First-principles data

Calculations on Ir2SiGeP2 in Pm (1 + 1 superlattice) with DFT-PBEsol yield a Debye temperature from elastic wave velocities of 464.6 K.
Calculations on orthorhombic CuNiO₂ in Pmmm, No. 47 (1 + 1 superlattice) with DFT-r2SCAN yield a Debye temperature from elastic wave velocities of 394.2 K.
With rVV10, we obtain for TaNbS in P4mm (1 + 1 superlattice) a Debye temperature from elastic wave velocities of 304.0 K.
Calculations on rhombohedral Ta₃W₃Au₂ in R3̄, No. 148 (2 + 2 superlattice) with DFT-PBEsol yield a Debye temperature from elastic wave velocities of 297.0 K.
With PET-OMAD-S (machine-learned potential), we obtain for orthorhombic Hf₂IrPdSi₂ in Pmc2₁, No. 26 (1 + 1 superlattice) a Debye temperature from elastic wave velocities of 368.2 K.
Calculations on orthorhombic MoWFe₆ in Amm2, No. 38 (1 + 1 superlattice) with EAM (force field) yield a Debye temperature from elastic wave velocities of 428.5 K.
Calculations on orthorhombic LaYOs₄ in Pmma, No. 51 (2 + 2 superlattice) with DFT-PBEsol yield a Debye temperature from elastic wave velocities of 172.9 K.
Calculations on rhombohedral Mg₂ZrTiO₆ in R3, No. 146 (1 + 1 superlattice) with SevenNet-l3i5 (machine-learned potential) yield a Debye temperature from elastic wave velocities of 614.0 K.
With PET-MAD-S 1.6 (machine-learned potential), we obtain for tetragonal Ag₂ScInS₄ in I4̄, No. 82 (1 + 1 superlattice) a Debye temperature from elastic wave velocities of 173.3 K.
With DFT-PBEsol, we obtain for monoclinic LuBiO₄ in C2/c, No. 15 a Debye temperature from elastic wave velocities of 345.9 K.
Calculations on orthorhombic CeAuSbBi in Pmm2, No. 25 with MACE-MPA-0 (machine-learned potential) yield a Debye temperature from elastic wave velocities of 188.4 K.
With PET-MAD-S 1.6 (machine-learned potential), we obtain for monoclinic Rb₄ZnCdPbSn in Cm, No. 8 a Debye temperature from elastic wave velocities of 114.4 K.
Calculations on orthorhombic Ag₄InGa in Amm2, No. 38 (1 + 1 superlattice) with MACE-MPA-0 (machine-learned potential) yield a Debye temperature from elastic wave velocities of 164.2 K.
With PET-OMat-S (machine-learned potential), we obtain for AgSbSe in Pnma a Debye temperature from elastic wave velocities of 145.2 K.
With MACE-MPA-0 (machine-learned potential), we obtain for AgCuCdSnSe2S2 in C2 (1 + 1 superlattice) a Debye temperature from elastic wave velocities of 193.3 K.
With DFT-PBEsol, we obtain for tetragonal NbVC₂ in P4/mmm, No. 123 (1 + 1 superlattice) a Debye temperature from elastic wave velocities of 848.5 K.